{"formula": "ordered Hf0.5Zr0.5O2", "sg": "Pc, #7", "case": "pair made of a F-for-O substitution and an Al-for-Zr substitution, polar orthorhombic phase, Hf and Zr in alternate (001) planes, charge +1, spin 1/2, on the O site with 2 Hf and 1 Zr at a mean 2.11 Å, about C1 symmetry, nucleus: Hf with 7 O at 2.05 to 2.29 Å, 3.64 Å from the atom with the most spin", "xc": "PBEsol on HSE06 geometries", "remark": "a lower, rearranged state exists; the isotropic part lacks core polarization", "Hf-177 isotropic HFCC [MHz]": -4.74, "¹⁷⁷Hf anisotropic hyperfine parameter b (A∥ = a + 2b) [MHz]": 0.37}
{"formula": "clean Ru(0001)", "case": "C atom (in C14H18Ru; bonded to 3 C) of reacted Ru(EtCp)2 (rearranged), at a coverage of 0.99/nm²", "xc": "r²SCAN ΔSCF on r²SCAN+rVV10 geometries", "remark": "its lab check passed, but had no case like this; other products may be lower", "C 1s binding energy (referenced to the Fermi level, calibrated to one measured line) [eV]": 284.11}
{"formula": "wurtzite ZnO", "sg": "P63mc, #186", "case": "N-for-O substitution, q = +1, 2 unpaired spins", "xc": "PBEsol", "remark": "from a small supercell, whose images affect the defect strongly; sensitive to a small gap between the defect's levels", "force constant k of the N–Zn stretch (3 nearest Zn atoms) [eV/Å²]": 6.9, "spring constant along the line from nitrogen to the 4th closest zinc atom [eV/Å²]": 5.2}
{"formula": "SiCl3CH3* dissociation into CH3* and SiCl3* on the Co/Si-terminated CoSi2(110) surface", "xc": "optB88-vdW//rev-vdW-DF2", "remark": "not checked against measurements", "ΔE_rxn (species adsorbed separately) [eV]": -0.36}
{"formula": "clean rutile TiO2 (110) surface", "case": "ordered monolayer of the thiol C6H6S (R-SH → RS* + H*, R = phenyl, H* on a surface anion)", "xc": "BEEF-vdW on rev-vdW-DF2 geometries", "remark": "not checked against measurements; sensitive to the slab's thickness; a small difference, which magnifies errors; at one density or more, protons moved, so the layer isn't quite the equation's product", "reaction energy per additional molecule as coverage goes from 2.61 to 3.49 nm⁻² (negative if favourable) [eV]": -0.4}
{"formula": "SiH4 adsorbed on Rh(111) precovered with 1.3 hfac per nm²", "case": "1.57 nm² cell, hfac: hexafluoroacetylacetonate", "xc": "r²SCAN+rVV10//rev-vdW-DF2", "remark": "the same calculation in rev-vdW-DF2 missed its lab check on clean surfaces; an adsorbed state may be short-lived; only a state on top of the layer, and a chemisorbed one may have been missed; it may split as it lands; the slab's lower magnetic state isn't used", "chemisorption or physisorption energy (negative if bound) [eV]": -0.17}
{"formula": "HfO2", "sg": "Pca21", "case": "C on O's site next to Ti on Hf's site, charge -1, spin 1/2, on the O site with 3 Hf at a mean 2.10 Å, about C1 symmetry, nucleus: O with 3 Hf at 2.04 to 2.14 Å, 2.73 Å from the atom with the most spin", "xc": "HSE06", "remark": "this charge is never the stable one; the electron may be partly the host's own", "spin-up minus spin-down p occupation in the atom's PAW sphere [electrons]": 0.029}
{"formula": "polar Pca2₁ phase of Hf0.5Zr0.5O2 with 6.25 cat.% Ba and compensating vacancies on 3.12% of O sites", "case": "epitaxial constraint: polar phase (001), biaxial strain -2%, orientation of lowest energy for this phase, 1 SQS, Hf15Zr15Ba2O62", "xc": "r²SCAN", "remark": "not checked against measurements", "total energy relative to the ferroelectric orthorhombic (Pca2_1) film [meV per formula unit]": -21.4}